Calculated properties

Calculations on Zn on Hf's site near the interface of amorphous HfO2 on amorphous InGaZnO4 (0.5 Å into the amorphous HfO2 from interface 2, at a site bonded to 8 O) with TASK (remark: one site in one model; a metastable level in HSE06; the glass itself may hold the carrier; involves a charge at which the stack's own anions bond to each other; not converged with the cell's size; the same calculation in HSE06 missed its lab check) yield a transition level above valence band of amorphous InGaZnO4 (0/-1) of 0.83 eV. Calculations on cobalt monosilicide (space group P213, no. 198) (B20 structure, in shear on (001) along [110], other stresses relaxed) with RPBE yield a true shear stress (at 1.4% shear strain) of 1.61 GPa, a true shear stress (at 3.5% shear strain) of 4.04 GPa, a true shear stress (at 7% shear strain) of 7.91 GPa, a true shear stress (at 10.5% shear strain) of 11.5 GPa, a true shear stress (at 14% shear strain) of 14.6 GPa and a true shear stress (at 17.5% shear strain) of 17.1 GPa. With r²SCAN molecular dynamics, we obtain for the recoil ejection of I from the surface of Si(100)-(2×1):H surface (one H per dimer atom) after substitution of I for H at 1.7 sites/nm² (kick along the outward normal to the I atom, which has 1 I-Si bond to the surface and is outermost, 1.18 nm² cell at 0 K) (remark: this method missed its lab check on differences between elements' cohesive energies) a threshold recoil energy of 4.15 eV and a ratio of the threshold recoil energy to the frozen-atom removal energy of 1.35. With r²SCAN+rVV10, we obtain for a single Sb adatom at a close-packed step of Ir(100) an energy at the step's foot relative to the terrace of 0.114 eV. Calculations on a triangular 6-atom Co island on the (0001) surface of Co (space group P63/mmc) (unreconstructed, one layer high on the crystal's own sites, 6×6 cell, bounded by A steps (square microfacets)) with GGA-PBEsol yield a lowering of its energy by relaxation of 0.30 eV, a mean bond length within the island of 2.398 Å, a mean height above the clean terrace of 1.82 Å and a mean magnetic moment of the island's atoms of 1.86 μB. Calculations on an H atom (of a hydroxyl; nearest O at 0.970 and 2.24 Å; its O has In at 2.17 Å (which has 5 O), In at 2.33 Å (6 O), In at 2.34 Å (5 O)) at interstitial H (charge +1; as a hydroxyl; nearest metals In at 2.5 Å, In at 2.5 Å, In at 2.6 Å, In at 2.7 Å and In at 3.5 Å) in a-In-Zn-O (cation ratio In:Zn = 1:2) with HSE06 on r²SCAN geometries (remark: such values missed their lab check, which had only other elements; a learned potential made the glass; includes a lasting rearrangement of the glass) yield a quadrupole coupling C_Q of ²H of 0.289 MHz and a field-gradient asymmetry η of 0.01. With LAK on r²SCAN geometries, we obtain for a Ga atom (neighbours O at 1.83, 1.86 and 1.87 Å; H at 1.57 Å; nearest metal Ga at 2.98 Å; 1.57 Å from the defect) at an O vacancy holding one H (charge -1; as H on metal; the missing O was bonded to 2 Ga and 1 Zn; nearest metals Ga at 1.7 Å, Zn at 2.0 Å, Ga at 2.5 Å, Zn at 3.0 Å and Ga at 3.1 Å) in a-Ga-Zn-O (cation ratio Ga:Zn = 2:1) (remark: such values missed their lab check; a learned potential made the glass; metals trap two of the electrons) a quadrupole coupling C_Q of ⁷¹Ga of 15.7 MHz and a field-gradient asymmetry η of 0.63. Calculations on Ga-doped wurtzite Zn0.67Mg0.33O with Ga on 8.33% of cation sites and charge-compensating vacancies on 4.17% of cation sites (stress-free, one quasi-random Zn26Mg16Ga4O48 cell, single domain) with GGA-PBEsol (remark: not checked against measurements) yield a piezoelectric constant e33 of 1.71 C/m², a piezoelectric constant e31 of -0.59 C/m², a piezoelectric constant e15 of -0.42 C/m² and a piezoelectric constant e31,f of a clamped film of -1.71 C/m². Calculations on a C atom (bonded to 3 H and N; C-N 1.45 Å) of intact adsorbed Zr(NMe2)4 on hydroxylated monoclinic ZrO2(-111) surface (4.5 bridging OH/nm²) (coverage 0.75 per nm²) with r²SCAN ΔSCF on r²SCAN+rVV10 geometries (remark: its lab check passed, but had no case like this; a bond of the surface opens) yield a core-level C 1s binding energy (from the vacuum level of the adsorbate-free surface, calibrated to one measured line) of 290.55 eV. With GGA-PBEsol, we obtain for randomly placed Ni atoms on Ru sites in RuAl (space group Pm-3m) (2.8 per 100 lattice sites, or 6% of the Ru sites) a density of states at the Fermi level of 0.76 states/(eV atom). With GGA-PBEsol, we obtain for randomly placed Pt atoms on Ni sites in NiSi2 (space group Fm-3m) (12.1 per 100 lattice sites, or 36% of the Ni sites) a root-mean-square displacement of the atoms from their lattice sites of 0.11 Å and a largest principal strain against the perfect crystal at equal volume (in any cell, uncertain by up to 2 points) of 0.5 %. With r²SCAN+rVV10, we obtain for Pt(MeCp)Me3 adsorbed on hydroxylated wurtzite ZnO(0001), with 5.6 bridging OH per nm² (coverage 0.92 per nm², intact) (remark: partly dissociated, with a bond stretched by over 18%; the slab has an unscreened polarization field; a bond of the surface opens) a net Bader charge on the adsorbate of -0.07 e and a vacuum level shift on adsorption of 1.29 eV.